Relaxed structures from a DFT study of a vacancy of Ga in GaP (F-43m)

They can include metastable forms and reference structures, such as a clean host or a free molecule. Learned potentials proposed many of the starting structures, and made any amorphous part.

A periodic cell (Ga107P108, charge -1, net moment 2 μB), relaxed in HSE06:
215
Lattice="0 0 16.3558 0 16.3559 0 -16.3559 0 0" pbc="T T T"
Ga -10.915 -0.001 0.001
Ga -5.424 0 -0.001
Ga -0.002 5.44 -0.001
Ga -13.633 8.177 0
Ga -8.176 8.178 -0.001
Ga -2.725 8.177 -0.001
Ga -10.909 10.907 0.003
Ga -5.436 10.923 0.005
Ga 0 10.913 0.001
Ga -13.659 13.634 0.02
Ga -8.174 13.635 0.002
Ga -2.646 13.711 0.05
P -4.051 1.358 1.347
P -1.377 4.077 1.343
P -1.185 15.094 1.261
P -15.004 1.349 1.369
P -9.544 1.36 1.36
P -12.289 4.073 1.355
P -6.807 4.081 1.36
P -14.998 6.815 1.36
P -9.544 6.808 1.361
P -4.091 6.813 1.36
P -12.269 9.539 1.365
P -6.811 9.547 1.36
P -1.366 9.544 1.363
P -15.006 12.264 1.384
P -9.541 12.268 1.363
P -4.064 12.292 1.355
P -12.272 14.988 1.368
P -6.807 14.996 1.36
Ga -2.646 16.305 2.645
Ga -10.917 2.718 2.718
Ga -5.425 2.707 2.704
Ga -0.028 2.708 2.705
Ga -13.639 5.446 2.72
Ga -8.175 5.442 2.719
Ga -2.723 5.44 2.711
Ga -10.905 8.174 2.724
Ga -5.453 8.176 2.722
Ga -0.004 8.178 2.723
Ga -13.637 10.904 2.726
Ga -8.176 10.905 2.725
Ga -2.729 10.913 2.725
Ga -10.907 13.629 2.727
Ga -5.437 13.633 2.723
Ga -0.06 13.66 2.696
Ga -13.659 16.336 2.722
Ga -8.174 16.354 2.72
P -12.279 1.356 4.082
P -6.807 1.362 4.079
P -1.373 1.35 4.082
P -15.001 4.077 4.076
P -9.547 4.082 4.082
P -4.088 4.085 4.083
P -12.271 6.809 4.085
P -6.818 6.812 4.085
P -1.368 6.811 4.083
P -14.995 9.538 4.091
P -9.542 9.54 4.087
P -4.092 9.54 4.086
P -12.269 12.265 4.091
P -6.812 12.27 4.086
P -1.364 12.261 4.095
P -15.006 14.972 4.091
P -9.541 14.993 4.087
P -4.064 15.001 4.064
Ga 0 -0.001 5.443
Ga -13.638 2.721 5.446
Ga -8.176 2.72 5.442
Ga -2.726 2.716 5.442
Ga -10.906 5.447 5.448
Ga -5.451 5.447 5.445
Ga -0.006 5.445 5.445
Ga -8.179 8.176 5.449
Ga -2.728 8.177 5.447
Ga -2.729 13.63 5.442
Ga -10.909 16.353 5.448
Ga -5.436 16.351 5.433
Ga -13.633 8.175 5.45
Ga -10.906 10.904 5.452
Ga -5.452 10.905 5.45
Ga -0.004 10.904 5.452
Ga -13.637 13.63 5.452
Ga -8.176 13.631 5.45
P -14.997 1.361 6.815
P -9.542 1.362 6.81
P -4.091 1.361 6.812
P -12.271 4.086 6.81
P -6.819 4.087 6.809
P -1.367 4.085 6.811
P -14.997 6.811 6.812
P -9.545 6.814 6.812
P -4.093 6.814 6.811
P -12.27 9.54 6.815
P -6.818 9.542 6.814
P -1.367 9.54 6.815
P -14.995 12.265 6.818
P -9.542 12.268 6.816
P -4.092 12.27 6.815
P -12.269 14.991 6.816
P -6.811 14.996 6.809
P -1.366 14.993 6.812
Ga -13.633 0 8.178
Ga -8.176 0.001 8.177
Ga -2.725 0.001 8.178
Ga -10.907 2.723 8.176
Ga -5.455 2.724 8.175
Ga -0.005 2.724 8.179
Ga -13.634 5.449 8.176
Ga -8.18 5.451 8.175
Ga -2.729 5.451 8.175
Ga -10.907 8.178 8.178
Ga -5.453 8.179 8.177
Ga -0.006 8.178 8.177
Ga -13.633 10.906 8.181
Ga -8.179 10.906 8.18
Ga -2.728 10.908 8.179
Ga -10.905 13.632 8.182
Ga -5.453 13.634 8.18
Ga -0.004 13.632 8.177
P -12.271 1.365 9.542
P -6.814 1.361 9.544
P -1.367 1.364 9.544
P -14.997 4.091 9.539
P -9.544 4.089 9.539
P -4.095 4.089 9.536
P -12.271 6.815 9.54
P -6.819 6.816 9.539
P -1.367 6.818 9.538
P -14.997 9.544 9.544
P -9.545 9.543 9.542
P -4.093 9.545 9.541
P -12.271 12.27 9.546
P -6.818 12.271 9.544
P -1.368 12.273 9.545
P -14.998 14.996 9.541
P -9.544 14.995 9.548
P -4.091 14.996 9.543
Ga -10.914 0.003 10.912
Ga -5.441 0.009 10.917
Ga -0.002 0 10.915
Ga -13.643 2.723 10.91
Ga -8.179 2.726 10.904
Ga -2.733 2.73 10.911
Ga -10.908 5.451 10.905
Ga -5.455 5.452 10.903
Ga -0.008 5.452 10.904
Ga -13.634 8.179 10.907
Ga -8.18 8.18 10.905
Ga -2.729 8.181 10.905
Ga -10.906 10.908 10.908
Ga -5.451 10.911 10.909
Ga -0.006 10.911 10.911
Ga -13.639 13.636 10.91
Ga -8.175 13.637 10.914
Ga -2.723 13.644 10.916
P -15.017 1.386 12.272
P -9.542 1.363 12.269
P -4.075 1.359 12.28
P -12.272 4.09 12.266
P -6.817 4.089 12.267
P -1.368 4.097 12.258
P -14.997 6.816 12.265
P -9.544 6.817 12.267
P -4.095 6.819 12.266
P -12.271 9.545 12.27
P -6.819 9.546 12.268
P -1.367 9.544 12.27
P -15.001 12.279 12.279
P -9.547 12.274 12.273
P -4.088 12.273 12.271
P -12.289 15.001 12.283
P -6.807 14.995 12.275
P -1.377 15.013 12.279
Ga -13.675 0.025 13.646
Ga -8.173 0.003 13.635
Ga -10.909 2.726 13.629
Ga -5.44 2.728 13.628
Ga -13.643 5.446 13.633
Ga -2.733 5.445 13.626
Ga -8.179 5.452 13.63
Ga -10.907 8.18 13.632
Ga -5.455 8.181 13.632
Ga -0.005 8.176 13.632
Ga -13.638 10.91 13.635
Ga -8.176 10.914 13.635
Ga -2.726 10.913 13.639
Ga -10.917 13.637 13.637
Ga -5.425 13.652 13.649
Ga -0.028 13.65 13.647
Ga -2.651 0.083 13.705
Ga -0.092 2.686 13.67
P -12.274 1.365 14.991
P -6.806 1.362 14.994
P -15.017 4.083 14.97
P -9.542 4.086 14.993
P -4.075 4.075 14.996
P -12.271 6.813 14.99
P -6.814 6.812 14.994
P -1.367 6.811 14.991
P -14.997 9.541 14.994
P -9.542 9.545 14.994
P -4.091 9.543 14.994
P -12.279 12.273 15
P -6.807 12.277 14.994
P -1.373 12.274 15.006
P -15.004 14.987 15.006
P -9.544 14.996 14.995
P -4.051 15.009 14.998
P -1.194 1.245 15.111
Ga -13.674 2.709 16.331
Ga -2.651 2.651 16.273
Ga -5.441 5.438 16.347
Ga -8.173 2.721 16.352
Ga -10.914 5.443 16.352

A periodic cell (Ga107P108, net moment 3 μB), relaxed in HSE06:
215
Lattice="0 0 16.3558 0 16.3559 0 -16.3559 0 0" pbc="T T T"
Ga -10.905 -0.001 0.001
Ga -5.446 0 0
Ga -8.176 2.725 0.001
Ga -2.709 2.712 0.017
Ga -16.353 5.45 0
Ga -5.444 5.447 0.002
Ga -13.628 8.179 0
Ga -8.175 8.179 -0.001
Ga -2.721 8.179 0
Ga -16.352 10.909 0.001
Ga -10.908 10.912 0.001
Ga -8.176 13.631 0
Ga -13.655 13.658 0.001
P -15.035 1.316 1.317
P -1.311 15.041 1.315
P -9.539 1.362 1.362
P -4.087 1.362 1.367
P -12.278 4.075 1.36
P -6.812 4.088 1.363
P -1.359 4.091 1.367
P -14.99 6.814 1.362
P -9.542 6.811 1.362
P -4.085 6.815 1.363
P -12.265 9.542 1.363
P -6.808 9.545 1.362
P -1.359 9.543 1.362
P -14.989 12.269 1.364
P -9.539 12.268 1.363
P -4.071 12.282 1.36
P -12.266 14.992 1.364
P -6.811 14.994 1.362
Ga -13.655 -0.001 2.698
Ga -8.176 0 2.725
Ga -2.691 0.002 2.697
Ga -10.907 2.722 2.723
Ga -5.449 2.726 2.727
Ga 0 2.695 2.698
Ga -13.63 5.446 2.722
Ga -8.176 5.451 2.725
Ga -2.723 5.452 2.727
Ga -16.352 8.179 2.725
Ga -10.902 8.178 2.724
Ga -5.448 8.179 2.725
Ga -13.628 10.907 2.725
Ga -8.174 10.906 2.724
Ga -2.719 10.91 2.723
Ga -10.903 13.631 2.725
Ga -5.443 13.633 2.722
Ga -16.353 13.659 2.697
P -12.277 1.359 4.076
P -6.812 1.363 4.088
P -1.361 1.364 4.089
P -14.993 4.075 4.074
P -9.541 4.087 4.087
P -4.086 4.09 4.09
P -12.266 6.812 4.086
P -6.812 6.815 4.088
P -1.359 6.816 4.088
P -14.99 9.542 4.087
P -9.538 9.541 4.088
P -4.083 9.544 4.087
P -12.264 12.267 4.089
P -6.809 12.269 4.086
P -1.356 12.28 4.075
P -14.989 14.992 4.087
P -9.539 14.993 4.087
P -4.071 14.996 4.074
Ga -16.352 -0.001 5.447
Ga -10.908 -0.001 5.444
Ga -5.44 0.002 5.444
Ga -13.629 2.722 5.446
Ga 0.001 5.444 5.444
Ga -16.351 10.912 5.444
Ga -13.628 13.631 5.449
Ga -2.719 13.633 5.446
Ga -8.176 2.725 5.451
Ga -2.723 2.726 5.451
Ga -10.902 5.451 5.45
Ga -5.449 5.452 5.452
Ga -13.628 8.178 5.45
Ga -8.175 8.178 5.451
Ga -2.721 8.179 5.451
Ga -10.901 10.905 5.451
Ga -5.448 10.905 5.45
Ga -8.174 13.631 5.45
P -14.99 1.362 6.813
P -9.542 1.361 6.811
P -4.085 1.363 6.814
P -12.266 4.087 6.812
P -6.812 4.088 6.815
P -1.36 4.088 6.815
P -14.99 6.811 6.811
P -9.538 6.815 6.814
P -4.085 6.815 6.815
P -12.265 9.541 6.815
P -6.811 9.542 6.814
P -1.358 9.545 6.811
P -14.99 12.268 6.814
P -9.538 12.268 6.815
P -4.083 12.269 6.812
P -12.265 14.993 6.814
P -6.808 14.994 6.811
P -1.359 14.994 6.813
Ga -13.628 0 8.177
Ga -8.175 0.001 8.177
Ga -2.721 -0.001 8.177
Ga -16.352 2.725 8.177
Ga -10.901 2.725 8.176
Ga -5.448 2.725 8.178
Ga -13.628 5.451 8.177
Ga -8.175 5.452 8.178
Ga -2.722 5.451 8.178
Ga -16.353 8.179 8.177
Ga -10.901 8.178 8.177
Ga -5.448 8.178 8.178
Ga -13.628 10.906 8.178
Ga -8.175 10.905 8.177
Ga -2.721 10.904 8.176
Ga -16.352 13.631 8.177
Ga -10.902 13.631 8.178
Ga -5.448 13.631 8.177
P -12.264 1.363 9.54
P -6.809 1.362 9.543
P -1.359 1.362 9.541
P -14.989 4.088 9.541
P -9.537 4.088 9.54
P -4.084 4.087 9.543
P -12.264 6.815 9.54
P -6.811 6.815 9.541
P -1.358 6.812 9.543
P -14.99 9.545 9.544
P -9.538 9.542 9.541
P -4.085 9.541 9.54
P -12.266 12.269 9.543
P -6.812 12.268 9.54
P -1.359 12.267 9.54
P -14.99 14.994 9.541
P -9.542 14.994 9.544
P -4.085 14.993 9.541
Ga -16.353 0 10.906
Ga -10.909 0.002 10.912
Ga -13.625 2.726 10.903
Ga -8.174 2.725 10.904
Ga -2.719 2.723 10.908
Ga -16.35 5.447 10.908
Ga -10.901 5.452 10.903
Ga -5.448 5.451 10.905
Ga -13.628 8.179 10.905
Ga -8.175 8.178 10.904
Ga -2.722 8.177 10.904
Ga -10.902 10.905 10.905
Ga -5.449 10.904 10.903
Ga 0.001 10.912 10.912
Ga -13.63 13.633 10.91
Ga -8.176 13.631 10.905
Ga -2.723 13.628 10.903
Ga -5.444 16.354 10.908
P -14.985 1.362 12.265
P -9.538 1.363 12.268
P -4.076 1.361 12.277
P -12.263 4.09 12.266
P -6.809 4.087 12.269
P -1.357 4.079 12.277
P -14.989 6.815 12.268
P -9.537 6.815 12.267
P -4.084 6.812 12.269
P -12.266 9.544 12.269
P -6.812 9.541 12.267
P -1.36 9.541 12.268
P -14.993 12.281 12.281
P -9.541 12.269 12.269
P -4.086 12.266 12.266
P -12.278 14.996 12.281
P -6.812 14.993 12.268
P -1.359 14.989 12.265
Ga -8.176 -0.001 13.631
Ga -16.335 2.712 13.644
Ga -10.902 2.726 13.63
Ga -5.445 2.723 13.633
Ga -2.719 5.448 13.633
Ga -13.625 5.452 13.63
Ga -8.174 5.451 13.631
Ga -16.352 8.179 13.631
Ga -10.901 8.179 13.631
Ga -5.448 8.177 13.631
Ga -13.629 10.91 13.633
Ga -8.176 10.904 13.631
Ga -2.723 10.905 13.63
Ga -10.907 13.632 13.633
Ga -5.449 13.628 13.63
Ga -2.709 16.339 13.644
Ga -13.655 0.003 13.661
Ga 0 13.658 13.661
P -12.263 1.364 14.992
P -6.812 1.362 14.993
P -1.353 1.357 14.999
P -14.985 4.091 14.994
P -9.538 4.088 14.993
P -4.076 4.079 14.995
P -12.264 6.816 14.993
P -6.809 6.813 14.994
P -1.359 6.815 14.993
P -14.99 9.542 14.993
P -9.542 9.545 14.995
P -4.085 9.541 14.993
P -12.277 12.28 14.996
P -6.812 12.268 14.993
P -1.361 12.267 14.992
P -15.035 15.039 15.04
P -9.539 14.994 14.994
P -4.087 14.989 14.994
Ga -13.655 2.695 16.353
Ga -10.909 5.444 16.353
Ga -5.44 10.912 16.354
Ga -2.691 13.659 16.353

A periodic cell (Ga107P108, charge -1, net moment 2 μB), relaxed in HSE06:
215
Lattice="0 0 16.3558 0 16.3559 0 -16.3559 0 0" pbc="T T T"
Ga -10.903 0.001 -0.001
Ga -0.002 -0.001 0
Ga -13.626 2.731 0.002
Ga -8.174 2.743 0.018
Ga -2.729 2.726 0.001
Ga -10.886 5.472 0.028
Ga -5.456 5.453 0.016
Ga 0.001 5.454 0.001
Ga -13.617 8.185 0.013
Ga -8.18 8.177 0.029
Ga -2.746 8.171 0.018
Ga -10.907 10.904 0.014
Ga -5.475 10.883 0.028
Ga -0.004 10.9 -0.001
Ga -13.631 13.628 -0.001
Ga -8.188 13.614 0.013
Ga -2.734 13.623 0.002
Ga -5.457 16.352 0.001
P -14.993 1.365 1.361
P -9.541 1.364 1.362
P -4.093 1.361 1.361
P -12.264 4.093 1.365
P -6.824 4.112 1.39
P -1.364 4.09 1.361
P -14.992 6.816 1.362
P -9.537 6.829 1.403
P -4.115 6.821 1.39
P -12.254 9.536 1.379
P -6.832 9.534 1.403
P -1.367 9.538 1.362
P -14.998 12.266 1.359
P -9.539 12.252 1.379
P -4.096 12.261 1.365
P -12.269 14.996 1.359
P -6.819 14.989 1.362
P -1.368 14.99 1.361
Ga -13.63 0.001 2.724
Ga -10.896 2.734 2.728
Ga -5.454 2.734 2.725
Ga 0 2.728 2.726
Ga -13.619 5.465 2.73
Ga -2.737 5.451 2.725
Ga 0 8.177 2.728
Ga -13.624 10.906 2.72
Ga -2.737 10.893 2.728
Ga -10.909 13.621 2.72
Ga -5.468 13.616 2.73
Ga -0.004 13.627 2.724
Ga -8.18 16.353 2.728
Ga -2.732 16.353 2.726
Ga -8.128 5.531 2.808
Ga -5.534 8.125 2.807
Ga -10.83 8.259 2.803
Ga -8.262 10.827 2.803
P -12.264 1.365 4.086
P -6.817 1.364 4.088
P -1.364 1.361 4.087
P -14.99 4.093 4.086
P -9.529 4.094 4.08
P -4.084 4.082 4.089
P -12.256 6.833 4.076
P -1.367 6.814 4.088
P -14.99 9.54 4.087
P -4.097 9.526 4.08
P -12.276 12.274 4.086
P -6.836 12.253 4.076
P -1.367 12.261 4.086
P -14.997 14.994 4.086
P -9.543 14.987 4.087
P -4.096 14.987 4.086
P -6.918 6.915 4.269
P -9.424 9.422 4.26
Ga -5.456 -0.001 5.449
Ga -0.002 -0.001 5.448
Ga -13.624 2.731 5.447
Ga -2.727 2.725 5.449
Ga -10.887 5.471 5.425
Ga -5.483 5.48 5.393
Ga -0.002 5.453 5.449
Ga -10.865 10.862 5.362
Ga -5.473 10.885 5.425
Ga 0 10.9 5.448
Ga -13.631 13.628 5.445
Ga -2.734 13.622 5.447
Ga -10.903 16.353 5.448
Ga -8.178 2.733 5.453
Ga -13.62 8.177 5.451
Ga -2.736 8.175 5.453
Ga -8.18 13.617 5.451
P -14.991 1.364 6.813
P -9.541 1.361 6.813
P -4.088 1.358 6.814
P -12.256 4.1 6.808
P -6.795 4.085 6.803
P -1.361 4.085 6.814
P -14.994 6.816 6.812
P -9.529 6.807 6.806
P -4.088 6.792 6.803
P -6.809 9.527 6.806
P -1.364 9.538 6.813
P -12.263 9.562 6.792
P -14.995 12.267 6.813
P -9.565 12.26 6.792
P -4.102 12.253 6.808
P -12.27 14.993 6.813
P -6.819 14.991 6.812
P -1.367 14.988 6.813
Ga -10.889 8.201 8.135
Ga -8.204 10.886 8.135
Ga -13.628 0 8.175
Ga -16.354 2.726 8.176
Ga -10.9 2.73 8.171
Ga -5.453 2.724 8.173
Ga -13.625 5.456 8.17
Ga -8.159 5.454 8.15
Ga -2.727 5.45 8.173
Ga -5.457 8.155 8.15
Ga -0.001 8.176 8.176
Ga -13.625 10.899 8.167
Ga -2.733 10.897 8.171
Ga -10.902 13.622 8.167
Ga -5.459 13.622 8.17
Ga -0.003 13.625 8.175
Ga -8.179 16.354 8.176
Ga -2.729 16.351 8.176
P -12.265 1.366 9.538
P -6.814 1.36 9.541
P -1.364 1.361 9.539
P -14.989 4.091 9.538
P -9.535 4.094 9.531
P -4.088 4.085 9.54
P -12.252 6.821 9.521
P -6.811 6.808 9.538
P -1.363 6.811 9.541
P -14.992 9.541 9.538
P -9.544 9.541 9.535
P -4.097 9.532 9.531
P -6.824 12.249 9.521
P -12.269 12.266 9.537
P -1.369 12.262 9.538
P -14.995 14.992 9.539
P -9.544 14.989 9.538
P -4.094 14.986 9.538
Ga -10.903 0 10.903
Ga -13.627 2.729 10.903
Ga -8.176 2.728 10.901
Ga -2.727 2.724 10.904
Ga -5.452 5.449 10.903
Ga -16.353 5.453 10.904
Ga -10.897 5.458 10.893
Ga -13.622 8.18 10.895
Ga -8.178 8.175 10.894
Ga -2.731 8.173 10.901
Ga -10.906 10.903 10.9
Ga -5.461 10.894 10.893
Ga -0.003 10.9 10.903
Ga -13.63 13.627 10.901
Ga -8.183 13.62 10.895
Ga -2.732 13.624 10.903
Ga -5.455 16.35 10.904
Ga -0.001 16.354 10.903
P -14.993 1.364 12.265
P -9.541 1.366 12.267
P -4.092 1.36 12.267
P -12.262 4.095 12.263
P -6.816 4.089 12.269
P -1.363 4.089 12.267
P -14.987 6.815 12.265
P -9.54 6.816 12.265
P -4.092 6.813 12.269
P -12.266 9.539 12.267
P -6.819 9.537 12.265
P -1.369 9.538 12.267
P -14.996 12.265 12.265
P -9.542 12.263 12.267
P -4.098 12.259 12.263
P -12.268 14.993 12.265
P -6.818 14.984 12.266
P -1.367 14.99 12.265
Ga -13.63 0.001 13.629
Ga -8.18 -0.001 13.633
Ga -10.899 2.734 13.634
Ga -5.454 2.726 13.633
Ga 0.001 2.727 13.63
Ga -13.621 5.457 13.634
Ga -8.177 5.456 13.636
Ga -2.729 5.451 13.633
Ga -10.9 8.179 13.636
Ga -5.459 8.174 13.636
Ga -0.002 8.177 13.633
Ga -13.631 10.902 13.631
Ga -8.182 10.897 13.636
Ga -2.737 10.896 13.634
Ga -10.905 13.628 13.631
Ga -5.46 13.618 13.634
Ga -0.004 13.627 13.629
Ga -2.73 16.352 13.63
P -12.266 1.367 14.99
P -6.819 1.367 14.999
P -1.365 1.362 14.991
P -14.991 4.091 14.991
P -9.541 4.097 15.003
P -4.093 4.09 14.997
P -12.26 6.816 15.002
P -6.819 6.816 15.002
P -1.37 6.816 14.999
P -14.991 9.538 14.995
P -9.541 9.538 15.003
P -4.1 9.538 15.003
P -12.268 12.265 14.992
P -6.819 12.257 15.002
P -1.369 12.263 14.99
P -14.996 14.993 14.99
P -9.541 14.988 14.995
P -4.094 14.988 14.991

A periodic cell (Ga107P108, charge -3), relaxed in HSE06:
215
Lattice="0 0 16.3558 0 16.3559 0 -16.3559 0 0" pbc="T T T"
Ga -10.901 0 0.008
Ga -13.623 2.732 0.01
Ga -8.173 2.733 0.01
Ga -2.73 2.727 0.003
Ga -10.884 5.471 0.027
Ga -5.454 5.451 0.015
Ga 0.001 5.455 0.007
Ga -13.62 8.183 0.013
Ga -8.179 8.176 0.034
Ga -2.736 8.17 0.01
Ga -10.903 10.9 0.019
Ga -5.474 10.881 0.027
Ga -0.002 10.898 0.008
Ga -13.628 13.625 0.005
Ga -8.186 13.617 0.012
Ga -2.735 13.62 0.01
Ga -5.458 16.352 0.007
Ga -0.001 16.354 0.005
P -14.992 1.362 1.366
P -9.542 1.366 1.369
P -4.092 1.361 1.365
P -12.263 4.093 1.37
P -6.825 4.094 1.37
P -1.364 4.089 1.365
P -14.989 6.813 1.369
P -9.536 6.818 1.396
P -4.097 6.822 1.37
P -12.257 9.528 1.375
P -6.821 9.533 1.396
P -1.369 9.539 1.369
P -14.993 12.263 1.367
P -9.531 12.255 1.375
P -4.096 12.26 1.37
P -12.266 14.99 1.367
P -6.816 14.986 1.369
P -1.365 14.989 1.366
Ga -13.625 0 2.732
Ga -5.454 2.739 2.728
Ga 0.001 2.73 2.731
Ga -10.884 2.75 2.749
Ga -13.605 5.471 2.749
Ga -2.742 5.451 2.728
Ga -0.001 8.176 2.734
Ga -13.614 10.9 2.73
Ga -2.753 10.881 2.749
Ga -10.903 13.611 2.73
Ga -5.474 13.603 2.749
Ga -0.002 13.622 2.732
Ga -8.179 16.354 2.734
Ga -2.733 16.352 2.731
Ga -8.101 5.522 2.798
Ga -5.524 8.098 2.798
Ga -10.828 8.252 2.805
Ga -8.255 10.826 2.804
P -12.264 1.366 4.091
P -6.819 1.368 4.092
P -1.365 1.362 4.091
P -14.99 4.092 4.09
P -9.537 4.12 4.096
P -4.099 4.096 4.098
P -12.237 6.818 4.097
P -1.371 6.816 4.092
P -14.987 9.537 4.093
P -4.122 9.534 4.096
P -6.821 12.234 4.097
P -12.257 12.254 4.101
P -1.369 12.261 4.091
P -14.993 14.99 4.092
P -9.54 14.985 4.093
P -4.095 14.987 4.09
P -6.948 6.945 4.214
P -9.405 9.402 4.228
Ga -2.738 2.735 5.445
Ga -5.529 5.526 5.372
Ga -10.828 10.825 5.377
Ga -13.62 13.617 5.446
Ga -5.46 -0.001 5.453
Ga -13.623 2.733 5.46
Ga -8.18 2.757 5.453
Ga -10.835 5.521 5.532
Ga -0.002 5.457 5.453
Ga -13.598 8.176 5.454
Ga -2.76 8.177 5.453
Ga -5.524 10.832 5.532
Ga -0.001 10.896 5.454
Ga -8.179 13.596 5.454
Ga -2.736 13.62 5.46
Ga -10.899 16.354 5.453
Ga -0.001 16.354 5.453
P -9.419 6.944 6.686
P -6.948 9.416 6.685
P -14.995 1.361 6.816
P -9.541 1.368 6.814
P -4.096 1.368 6.816
P -12.263 4.094 6.808
P -6.825 4.122 6.808
P -1.371 4.093 6.815
P -14.988 6.815 6.814
P -4.125 6.822 6.808
P -12.237 9.533 6.811
P -1.371 9.538 6.814
P -9.536 12.234 6.812
P -14.989 12.261 6.817
P -4.097 12.26 6.808
P -12.264 14.986 6.817
P -6.818 14.986 6.814
P -1.364 14.992 6.816
Ga -8.261 5.526 8.104
Ga -10.835 8.098 8.108
Ga -5.529 8.258 8.104
Ga -8.101 10.831 8.108
Ga -8.18 -0.001 8.173
Ga -2.734 0.002 8.174
Ga -10.905 2.739 8.178
Ga -0.005 2.731 8.174
Ga -5.477 2.753 8.156
Ga -13.618 5.451 8.178
Ga -2.756 5.474 8.156
Ga -0.002 8.177 8.173
Ga -13.605 10.881 8.158
Ga -2.742 10.902 8.178
Ga -10.884 13.603 8.158
Ga -5.454 13.614 8.178
Ga 0.001 13.623 8.175
Ga -13.626 16.352 8.175
P -12.267 1.361 9.541
P -6.817 1.368 9.537
P -1.367 1.364 9.541
P -14.996 4.089 9.541
P -9.535 4.096 9.534
P -4.098 4.095 9.535
P -12.263 6.822 9.536
P -6.825 6.822 9.508
P -1.371 6.814 9.537
P -14.99 9.539 9.538
P -9.537 9.534 9.51
P -4.099 9.532 9.534
P -12.263 12.26 9.537
P -6.825 12.26 9.536
P -1.364 12.264 9.541
P -14.993 14.99 9.541
P -9.542 14.987 9.538
P -4.092 14.993 9.541
Ga -5.459 0.002 10.899
Ga -0.002 -0.001 10.902
Ga -13.629 2.727 10.903
Ga -8.188 2.734 10.895
Ga -2.737 2.734 10.896
Ga -10.905 5.451 10.891
Ga -5.477 5.474 10.877
Ga -0.005 5.456 10.899
Ga -13.623 8.17 10.897
Ga -8.18 8.177 10.873
Ga -2.738 8.185 10.895
Ga -10.884 10.881 10.88
Ga -5.454 10.902 10.89
Ga 0.001 10.899 10.9
Ga -13.623 13.62 10.898
Ga -8.173 13.62 10.897
Ga -2.73 13.626 10.903
Ga -10.901 16.352 10.9
P -14.994 1.361 12.268
P -9.542 1.362 12.268
P -4.092 1.364 12.266
P -12.267 4.089 12.269
P -6.817 4.093 12.262
P -1.367 4.089 12.266
P -14.995 6.814 12.268
P -9.541 6.816 12.261
P -4.096 6.814 12.262
P -12.264 9.539 12.264
P -6.819 9.538 12.262
P -1.365 9.539 12.268
P -14.992 12.264 12.267
P -9.542 12.261 12.263
P -4.092 12.264 12.269
P -12.267 14.989 12.267
P -6.817 14.992 12.268
P -1.364 14.991 12.268
Ga -2.731 -0.001 13.631
Ga -10.901 2.73 13.634
Ga -5.459 2.731 13.628
Ga -0.002 2.728 13.631
Ga -13.626 5.455 13.634
Ga -8.18 5.457 13.631
Ga -2.734 5.456 13.628
Ga -10.899 8.176 13.632
Ga -5.46 8.177 13.631
Ga -0.001 8.177 13.632
Ga -13.625 10.898 13.63
Ga -8.179 10.896 13.632
Ga -2.733 10.899 13.633
Ga -10.901 13.622 13.63
Ga -5.458 13.623 13.634
Ga -0.001 13.625 13.632
Ga -13.628 16.354 13.632
Ga -8.18 16.354 13.632
P -12.267 1.362 14.997
P -6.817 1.362 14.994
P -1.364 1.362 14.994
P -14.993 4.088 14.996
P -9.542 4.092 14.999
P -4.092 4.089 14.993
P -12.264 6.813 14.999
P -6.818 6.815 15
P -1.365 6.814 14.994
P -14.993 9.538 14.996
P -9.54 9.537 15.001
P -4.095 9.54 14.999
P -12.266 12.263 14.996
P -6.816 12.261 14.999
P -1.365 12.264 14.996
P -14.993 14.99 14.995
P -9.541 14.99 14.996
P -4.091 14.99 14.996
